Formula & Case & Method & Remark & Result \\
\hline
In-Ga-O in the amorphous phase (In:Ga at. ratio 1:5) & O atom (bonded to 1 In and 2 Ga; 3.54 Å from the defect) at an O vacancy holding one H (charge -1; as H on metal; the missing O was bonded to 1 In and 2 Ga; nearest metals Ga at 1.4 Å, Ga at 1.6 Å, In at 2.4 Å, Ga at 2.9 Å and Ga at 3.4 Å) & r²SCAN & such values missed their lab check; a learned potential made the glass; metals trap two of the electrons, and in HSE06 such forms are almost never as stable as charge +1; the sign means little, as η is near 1 & quadrupole coupling C_Q of ¹⁷O 5.11 MHz; field-gradient asymmetry η 0.90 \\
SiH$_{2}$I$_{2}$ on Si-terminated TaSi$_{2}$(10-12) with 9.2 Cl atoms per nm² preadsorbed & in-plane cell area 1.53 nm² & RPBE//rev-vdW-DF2 & the same calculation in rev-vdW-DF2 missed its lab check on clean surfaces; the surface itself rearranges; the layer rearranges into a lower form than its reference; it may split as it lands; an adsorbed state may be short-lived; may include a further rebuilding of the surface; the layer is metastable; it binds differently on the clean surface & change in adsorption energy from the clean surface (positive if weaker) 0.12 eV \\
wurtzite AlN & sulfur–zirconium complex (S$_{\mathrm{N}}$–Zr$_{\mathrm{Al}}$), -1 charge state, S = 1/2, symmetry close to C1 & HSE & the ground state is unsure & net spin on all the Al atoms 0.25 electrons; net spin on all the N atoms 0.20 electrons; net spin on all the S atoms 0.06 electrons; net spin on all the Zr atoms 0.49 electrons \\
bare bixbyite Y2O3(111) & reaction Y* + 3 Hacnac(g) → Y vacancy holding 3 H + Y(acnac)3(g) (acnac = 4-iminopent-2-en-2-olate) at a top Y atom (originally bonded to 5 O), 1.94 nm² cell & ωB97M-V//r²SCAN+rVV10 & r2SCAN+rVV10 missed its lab check on which materials etch & overall reaction energy per atom removed -0.65 eV \\